CuZn2P2O8 (P-1), (001) surface, 18.4 Å film / r2SCAN+D3(BJ) / electron affinity: 5.9 eV
MgCa$_2$Se$_3$ (Immm), (1 0 0) surface, 4.0 Å film / HSE / calculated band gap: 3.1 eV
TiSr$_5$BaO$_8$ (P4/mmm), middle pair / CAM-B3LYP / calculated widest gap near the Fermi level: 7.092 eV / calculated gap between filled and empty levels: 7.092 eV
GaMo$_2$C MAX phase (P6$_3$/mmc), Hf-on-Mo substitution, 1 in 16 / HSE / density of states within about 0.4 eV of the Fermi level: 0.448 states/eV per atom